Simulation summary

formula; system; theory; remark; ΔZPE_ads (before reaction) [eV]
fluorine-terminated silicon (111) with one Si-F bond per top-layer atom; "etch step (*Si)SiF3 + H2O(g) → *SiH + SiF3(OH)(g) (H2O breaking the last Si-Si back bond; once the site has reacted with 2 F2), A_cell = 1.15 nm²"; r2SCAN+rVV10; an adsorbed atom starts beneath the surface; 0.07